Computed values

When tetragonal MgGeAs₂ (001) covered by monoclinic Ni₃Sn₄ (001) is calculated with r2SCAN+rVV10 with HSE06 band edges (remark: this method failed a lab check: a barrier's change between two metals on one substrate), the n-type barrier height is 1.03 eV and the p-type barrier height is 0.48 eV. We ran r2SCAN with HSE06 band edges on TiW on a SiO₂ substrate (remark: a learned potential made the glass; doubtful) and found that its p-type barrier height is 5.502 eV. When orthorhombic Ca₂Ge (100) covered by tetragonal CuAl₂ (101) is calculated with r2SCAN+rVV10 with HSE06 band edges (remark: this method failed a lab check: a barrier's change between two metals on one substrate), the n-type barrier height is 0.19 eV and the p-type barrier height is 0.50 eV. We ran HSE06 + SOC on the ZnS₀.₂₅Se₀.₅Te₀.₂₅–Hg₀.₃₁₂₅Zn₀.₃₇₅Mg₀.₃₁₂₅S₀.₆₈₇₅Se₀.₃₁₂₅ heterointerface on GaAs(001) and found that its conduction-band offset (Hg₀.₃₁₂₅Zn₀.₃₇₅Mg₀.₃₁₂₅S₀.₆₈₇₅Se₀.₃₁₂₅ minus ZnS₀.₂₅Se₀.₅Te₀.₂₅) is -0.658 eV, its valence-band offset (ZnS₀.₂₅Se₀.₅Te₀.₂₅ minus Hg₀.₃₁₂₅Zn₀.₃₇₅Mg₀.₃₁₂₅S₀.₆₈₇₅Se₀.₃₁₂₅) is 0.722 eV, its calculated band gap of ZnS₀.₂₅Se₀.₅Te₀.₂₅ is 1.961 eV and its calculated band gap of Hg₀.₃₁₂₅Zn₀.₃₇₅Mg₀.₃₁₂₅S₀.₆₈₇₅Se₀.₃₁₂₅ is 2.025 eV. When the tetragonal Th₂N₂Te (101)/orthorhombic La₄O₄Se₃ (100) heterointerface is calculated with r2SCAN+rVV10 with HSE06 band edges, the valence-band offset (Th₂N₂Te minus La₄O₄Se₃) is 1.21 eV and the conduction-band offset (Th₂N₂Te minus La₄O₄Se₃) is 1.03 eV. We ran dielectric-dependent PBE0 on Sr₀.₉Hf₀.₁O₁.₁/single-layer WS₂ (remark: a learned potential made the glass; this method failed its lab check) and found that its calculated dielectric film band gap (Eg) is 4.348 eV. We ran r2SCAN+rVV10 on the orthorhombic ScSi (010)/cubic BeTe (110) interface (remark: this method failed a lab check: work of separation) and found that its work of separation is 0.92 J m-2. We ran a dielectric-dependent hybrid + SOC on SrTiO3/CaZr0.75Hf0.25O3 on SrTiO3(001) (remark: this method failed a lab check: barrier for electrons) and found that its conduction-band offset (CaZr₀.₇₅Hf₀.₂₅O₃ minus SrTiO₃) is 2.211 eV. We ran r2SCAN+rVV10 on HfSe₂ (2L) (remark: this method failed a lab check: work of separation) and found that its work of separation is 0.284 J m-2. We ran r2SCAN+rVV10 on the orthorhombic ZrTe₅ (010)/hexagonal Zr₅Ge₃ (0001) interface and found that its work of separation is 2.19 J m-2, its minimum interfacial distance is 2.83 Å and its work function difference (ZrTe₅ minus Zr₅Ge₃) is 1.61 eV. We ran r2SCAN+rVV10 on the monoclinic Y₂Si₂O₇ (110)/GaSe (0001) [P6₃/mmc] interface and found that its work of separation is 0.35 J m-2, its minimum interfacial distance is 2.93 Å and its interface dipole is 0.52 eV. When the tetragonal Ga₂AsP (112) [zincblende (110)]/tetragonal CuInS₂ (110) interface, lattice match 2 is calculated with r2SCAN+rVV10, the work of separation is 1.55 J m-2, the minimum distance across the interface is 2.24 Å and the interface dipole is -0.07 eV.